Simulation summary

Crystal & Space group & System & Theory & Remark & Result \\
\hline
ordered Ga$_{0.25}$Al$_{0.75}$Sb & P-43m & Sb-on-Ga antisite, at the allowed chemical potentials that minimize its formation energy & r²SCAN+rVV10 with HSE06 band edges & further charges may be stable & defect formation energy at mid-gap 1.37 eV \\
Y$_{3}$Cu$_{3}$Sb$_{4}$ (2 1 1) & I-43d & outermost layer Sb, subsurface Y & r2SCAN meta-GGA & - & work function φ 3.83 eV \\
ZrO2 & - & La migration by the vacancy mechanism, monoclinic, on Zr's site, paired with a vacancy of Zr, charge -5 & r2SCAN meta-GGA & this method missed its lab check & migration energy barrier in the [0 0 1] direction 2.77 eV \\
Rb$_{2}$NaMnO$_{4}$ (1 0 -1) & P2$_{1}$/m & outermost layer Rb, subsurface O, from the bulk band edges & HSE06 hybrid DFT & - & conduction band minimum below the vacuum level 0.52 eV \\
magnesium germanium nitride (MgGeN$_{2}$) & Cm & Mg-on-Ge antisite, position 2a, x/a = 0.75, y/b = 0, z/c = 0.27 & HSE06 hybrid DFT & further charges may be stable & (-1/-2) charge transition level above the VBM 0.83 eV; (-1/-2) charge transition level below the CBM 1.92 eV \\
Sr2MnReO6 & P21/c & (001) surface, ending in half a plane of Sr2O2 over 2 O, MnRe, 2 O, Sr2O2 and 2 O & r2SCAN meta-GGA & - & azimuthally averaged tensile surface stress 1.6 N/m \\
ordered Mg$_{0.4}$Zn$_{0.6}$Se$_{0.2}$S$_{0.8}$ (0 0 1) & I-4m2 & outermost layer half a layer of Zn, subsurface S, Zn, S and Mg, from the bulk band edges & r2SCAN meta-GGA & - & ionization energy 6.22 eV \\
Sr$_{2}$CaP$_{2}$ & Ibam & Sr-on-Ca antisite, at the allowed chemical potentials that minimize its formation energy & r²SCAN+rVV10 with HSE06 band edges & - & formation energy at the VBM for charge state +2 0.80 eV; formation energy at the VBM for charge state 0 0.28 eV; formation energy at the VBM for charge state -1 2.34 eV \\